| crystal | symmetry | method | net spin moment [Bohr magnetons per atom] |
|---|---|---|---|
| BaIr2Ga2 | P4/nmm | PBE | 0.00 |
| ZrInF7 | P4_2nm, no. 102 | r2SCAN | 0.00 |